orthorhombic TaW₃Pt₂ [Cmmm] was studied in r²SCAN, where its bulk elastic modulus equals 298 GPa.

tetragonal CoCu₃Al₂ [P4mm] was studied in MACE-MPA-0 (machine-learned potential), where its bulk elastic modulus equals 138 GPa.